ZnMgO<sub>2</sub> (11-20) (R-3m, #166), film 7.5 angstroms in thickness by MACE-MPA-0+D3(BJ) (machine-learned potential) → surface energy γ 2.20 J/m²
InScO<sub>3</sub> (0001) (R-3, #148), film 19.4 angstroms in thickness by DFT-PBE → surface energy γ 1.06 J/m²
C54 TiGe<sub>2</sub> (100) (Fddd, #70), film 6.2 angstroms in thickness by DFT-PBEsol → surface energy γ 1.83 J/m²
NiVSi (110) (F-43m, #216), film 9.7 angstroms in thickness by PET-OMat-S (machine-learned potential) → surface energy γ 2.02 J/m²
L10 CoPt (P4/mmm), (110) surface, 5.6 Å film by CHGNet 0.3.0 (machine-learned potential) → surface energy γ 1.38 J/m²
Nb<sub>2</sub>TiCN<sub>2</sub> (010) (Imm2, #44), film 6.5 angstroms in thickness by DFT-PBEsol → surface energy γ 1.65 J/m²
C16 CuAl<sub>2</sub> (101), film 5.7 angstroms in thickness by EAM (force field) → surface energy γ 1.22 J/m²
LaNi2SiGe (I4mm), (110) surface, 4.1 Å film by DFT-PBEsol → surface energy γ 1.51 J/m²
Ga<sub>2</sub>NP (11-20) (R3m, #160), film 5.3 angstroms in thickness by DFT-PBE → surface energy γ 0.65 J/m²
Au (111), film 12.0 angstroms in thickness by DFT (LDA) (remark: doubtful: it includes the strain energy of another functional's geometry) → surface energy γ 1.22 J/m²; vs experiment: Au (Fm-3m): mean surface energy = 1.37 J/m² (measurement temperature uncertain)
Hf4AgCu (C2/m), (100) surface, 11.3 Å film by DFT-PBEsol → surface energy γ 2.87 J/m²
CuCo (11-20) (P-6m2, #187), film 7.4 angstroms in thickness by MEAM (force field) → surface energy γ 1.69 J/m²
Si3CGe2 (I-4m2), (100) surface, 5.4 Å film by SevenNet-0 (machine-learned potential) → surface energy γ 0.84 J/m²
ferroelectric TaLiO<sub>3</sub> (11-20) (R3c, #161), film 7.7 angstroms in thickness by RPBE → surface energy γ 1.14 J/m²
AlMoTiC (11-20) (P-3m1, #164), film 4.5 angstroms in thickness by PET-MAD-S 1.6 (machine-learned potential) → surface energy γ 2.63 J/m²
In4GaSb5 (I-4m2), (100) surface, 9.3 Å film by DFT-PBE → surface energy γ 0.36 J/m²